DFT results

PBE gives ordered MgS0.8Se0.2 (R3m) (remark: without LO-TO splitting) a highest zone-center phonon of 395 cm-1.
SevenNet-l3i5 (machine-learned potential) predicts that LuAlMgO4 (I4mm) has a formation energy of -2.4 eV/atom.